Simulation summary

| compound | symmetry | method | magnetization M [μB per atom] |
|---|---|---|---|
| KAg₂SbS₄ | I4̄2m | r2SCAN+rVV10 | 0.00 |